Calculated properties

## orthorhombic Fe2CoNi (Pmmm, No. 47)
MACE-MPA-0 (machine-learned potential) results
compression modulus: 147 GPa

## rhombohedral CaZrNP (R3m, No. 160), (11-20) slab, 5.3 Å thick film
PET-OMat-S (machine-learned potential) results
E_surf: 1.0 J m-2

## CeNi2Ge2 (I4/mmm)
DFT-PBEsol results
electronic density of states near the Fermi level (within about 0.4 eV): 1.929 states/eV per atom

## HfMoN2 (P-6m2), (11-20) surface, 5.9 Å film
DFT-PBE results
E_surf: 2.1 J m-2

## monoclinic ordered Ge0.5Si0.5O2 (P21, No. 4), (001) slab, 14.1 Å thick film
DFT-PBEsol results
CBM depth below vacuum: 5.4 eV

## tetragonal Hf3TaC4 (P4/mmm, No. 123)
DFT-PBEsol results
lattice parameter along the a axis: 3.225 Å
unit-cell parameter c: 9.121 Å
density ρ: 13.38 g/cc
⟨d_NN⟩: 2.256 Å
mean Ta–neighbor distance (6 nearest neighbors): 2.262 Å

## orthorhombic TaNbW2O8 (Cmmm, No. 65), (010) slab, 10.4 Å thick film
DFT-PBE results
remark: doubtful: it includes the strain energy of another functional's geometry
E_surf: 1.3 J m-2

## SiGe (R3m), under +2.4% of biaxial strain in the (0001) plane ({111} on the underlying cubic axes)
hybrid DFT (HSE06) results
calculated largest energy gap near the Fermi level: 0.676 eV
calculated E_LUMO − E_HOMO: 0.676 eV
experiment: Si0.5Ge0.5 (alloy, amorphous): optical gap = 1.45 eV (film, hydrogenated a-Si,Ge:H, about 50 at.% Ge, glow discharge, Tauc plot)

## tetragonal YInN2 (P4/mmm, No. 123), (110) slab, 4.8 Å thick film
DFT-PBEsol results
electronic density of states near the Fermi level (within about 0.2 eV): 0.098 states/eV per atom

## monoclinic ZnAl6SiN8 (Pm, No. 6), oxygen incorporated on the nitrogen sublattice (O_{N}) (site 1 of 6), site fraction 1/16
DFT-PBE results
lattice parameter along the a axis: 5.065 Å
lattice constant b: 6.313 Å
unit-cell parameter c: 5.388 Å
mean dopant-site bond length (CN = 4): 2.004 Å
atomic volume change ΔΩ/Ω_0: 1.156 %

## Tl2CdGeTe4 (I-42m), (100) surface, 8.3 Å film
DFT (r2SCAN) results
IP: 5.6 eV

## delta-WN (P-6m2, No. 187), (11-20) slab, 7.1 Å thick film
DFT-PBE results
electronic density of states near the Fermi level (within about 0.2 eV): 0.612 states/eV per atom

## tetragonal Rb2ClF (P4/mmm, No. 123)
DFT-PBEsol results
density ρ: 3.141 g/cc
⟨d_NN⟩: 3.099 Å
mean F–neighbor distance (6 nearest neighbors): 3.100 Å
mean Cl–neighbor distance (6 nearest neighbors): 3.100 Å

## trigonal WSiC2 (P3m1, No. 156)
DFT (LDA) results
electronic density of states near the Fermi level (within about 0.4 eV): 0.353 states/eV per atom

## orthorhombic CuH2AsO4 (Pna21, No. 33), neutral oxygen monovacancy (V_{O}) (site 1 of 4), 32-atom supercell
PBE+D3(BJ) results
calculated largest energy gap near the Fermi level: 0.895 eV
calculated E_LUMO − E_HOMO: 0.895 eV

## tetragonal MgMnGe (P4/nmm, No. 129), (001) slab, 19.3 Å thick film
DFT-PBEsol results
calculated energy gap: 0.0 eV